Simulation summary

Formula	System	Theory	Remark	Result
Si(100)-(2×1) surface made up of H–Si–Si–OH dimers with all OH groups on one side of the row	band of the N-C stretch of CH2 bonded to C and N (mixed with the N-C stretch of CH3 bonded to N; skeletal bend at Hf bonded to three N and O; one mode per cell) at the reacting site after the step O-H* + Hf(NEtMe)4 → O-Hf(NEtMe)3* + HNEtMe, simulation cell of 1.2 nm²	DFT-PBEsol	not checked against measurements; the product may have lower forms; rough, from few k-points	infrared intensity (per cell, summed over both in-plane directions) 48 km/mol
OH-terminated α-cristobalite SiO2(101) with 4.9 single Si-OH groups per nm²	band of the symmetric Si-O stretch of O bonded to C and Si (mixed with the skeletal bend at Si bonded to C and three O; one mode per cell) at the reacting site after the step O-H* + Si(nPr)(OMe)3 → O-Si(nPr)(OMe)2* + MeOH, simulation cell of 1.6 nm²	DFT-PBEsol	not checked against measurements; the product may have lower forms; rough, from few k-points	infrared intensity (per cell, summed over both in-plane directions) 130 km/mol
AlN(10-10) surface with each top-layer Al capped by one OH and each top-layer N by one H	band of the antisymmetric Al-N stretch of NH bonded to three Al (mixed with the skeletal bend at NH bonded to three Al; skeletal bend at Al bonded to three N and O; 9 modes per cell), simulation cell of 0.9 nm²	r2SCAN+rVV10	not checked against measurements	infrared intensity (per cell, field normal to the surface) 2.0 km/mol
hydroxylated α-Al2O3(0001) (15.3 bridging OH/nm²)	band of the bend of OH bonded to two Al (the 2nd highest in wavenumber of 4 such; 2 modes per cell) at the reacting site before the step O-H* + O-MoF5* → (O)2MoF4* + HF (earlier: MoF6 binds at O-H and loses F as HF), simulation cell of 1.4 nm²	DFT-PBEsol	not checked against measurements	infrared intensity (per cell, field normal to the surface) 11 km/mol
β-Si3N4(0001) with 6.0 Cl and 6.0 NH per nm²	band of the bend of NH bonded to two Si (mixed with the antisymmetric Si-N stretch of NH bonded to two Si; 9 modes per cell), simulation cell of 1.5 nm²	DFT-PBEsol	not checked against measurements; rough, from few k-points	infrared intensity (per cell, summed over both in-plane directions) 3600 km/mol
Ge(100)-(2×1), with one OH and one H on each dimer, and every OH on the same side of the row	band of the Ge-O stretch of OH bonded to Ge (3 modes per cell) at the reacting site before the step O-H* + SiMe3(NMe2) → O-SiMe3* + HNMe2, 1.3 nm² cell	DFT-PBEsol	not checked against measurements; rough, from few k-points	infrared intensity (per cell, summed over both in-plane directions) 120 km/mol
GaN(10-10), with one OH on each top Ga and one H on each top N	band of the Ga-O stretch of OH bonded to Ga (mixed with the antisymmetric Ga-N stretch of NH bonded to three Ga; skeletal bend at NH bonded to three Ga; 6 modes per cell), 1.0 nm² cell	rev-vdW-DF2	not checked against measurements	infrared intensity (per cell, field normal to the surface) 110 km/mol
hydroxylated monoclinic HfO2(-111), with 2.3 terminal OH and 2.3 bridging OH per nm²	band of the symmetric Mo-O stretch of O bonded to Hf and Mo (mixed with the skeletal bend at Hf bonded to seven O; one mode per cell) at the reacting site after the step O-H* + MoO2Cl2 → O-MoO2Cl* + HCl, 1.3 nm² cell	rev-vdW-DF2	not checked against measurements; the product may have lower forms	infrared intensity (per cell, field normal to the surface) 56 km/mol
bare Mo(110)	band of the in-plane vibration of H bonded to three Mo (mixed with the up-and-down vibration of H bonded to three Mo; the higher in wavenumber of 2 such; one mode per cell) at the reacting site before the step F* + H* → HF (earlier: HF dissociates at a bond to H), 1.1 nm² cell	r2SCAN+rVV10	not checked against measurements	infrared intensity (per cell, field normal to the surface) 0.8 km/mol
(-111) facet of monoclinic ZrO2 hydroxylated to 4.5 bridging OH sites per nm²	band of the bend of OH bonded to two Zr (the lower in wavenumber of 2 such; 2 modes per cell) at the reacting site after the step O-H* + HfCl4 → O-HfCl3* + HCl, simulation cell of 1.3 nm²	r2SCAN+rVV10	not checked against measurements; the product may have lower forms	infrared intensity (per cell, field normal to the surface) 15 km/mol
hydroxylated wurtzite ZnO(0001) (5.6 bridging OH/nm²)	band of the O-H stretch of OH bonded to three Zn (3 modes per cell) at the reacting site before the step O-H* + MoO2Cl2 → O-MoO2Cl* + HCl, simulation cell of 1.1 nm²	DFT-PBEsol	not checked against measurements; the slab has an unscreened polarization field; rough, from few k-points	infrared intensity (per cell, summed over both in-plane directions) 1.4 km/mol
(111)-oriented bixbyite In2O3 with a hydroxylated surface (bridging OH: 3.4 nm⁻²)	band of the bend of OH bonded to three In (the higher in wavenumber of 2 such; 3 modes per cell) at the reacting site before the step O-H* + HfCl4 → O-HfCl3* + HCl, simulation cell of 1.8 nm²	rev-vdW-DF2	not checked against measurements	infrared intensity (per cell, field normal to the surface) 0.4 km/mol
GaAs(110) surface with each top-layer Ga capped by one OH and each top-layer As by one H	band of the Ga-O stretch of OH bonded to Ga (mixed with the motion of the slab's own bonds; 6 modes per cell), simulation cell of 1.4 nm²	r2SCAN+rVV10	not checked against measurements	infrared intensity (per cell, field normal to the surface) 100 km/mol